DFT results

[r²SCAN+rVV10] Si₃N₄ (amorphous, surface F: 4.3 nm⁻², surface NH: 4.3 nm⁻²), etch step (*N)3SiF + CH3F(g) → (*N)2SiF2 + *N(CH3) (CH3F breaking the Si-N back bond), cleavage of the 1.80 Å bond of the Si initially coordinated by F at 1.58 Å and N at 1.73, 1.77 and 1.80 Å, cell area 1.16 nm² (remark: one patch of a glass that a learned potential made; one site of one small amorphous model; the surface is metastable, as it has a lower form): E_HOMO − E_vac of the slab before reaction = -6.24 eV, vacuum-referenced lowest unoccupied eigenvalue of the slab prior to the step = -2.20 eV
[r²SCAN+rVV10] α-cristobalite SiO₂(101) surface with 4.9 single silanol groups/nm², reaction Ge-O-H* + Zr(NMe2)4 → Ge-O-Zr(NMe2)3* + HNMe2 (next cycle's ligand exchange; following O-H* + GeCl4 → O-GeCl3* + HCl and then O-GeCl3* + H2O → O-GeCl2(OH)* + HCl and then O-GeCl2(OH)* + H2O → O-GeCl(OH)2* + HCl and then O-GeCl(OH)2* + H2O → O-Ge(OH)3* + HCl; the grafted Ge is bonded to one O of the surface), cell area 1.63 nm²: E_HOMO − E_vac of the slab before the reaction step = -8.07 eV, lowest unoccupied eigenvalue of the slab prior to the step (E_vac = 0) = -1.61 eV, position of the slab's highest filled level on the vacuum scale following the reaction and release of any volatile product = -5.04 eV, post-reaction slab LUMO (vs. vacuum, any volatile product removed) = -1.37 eV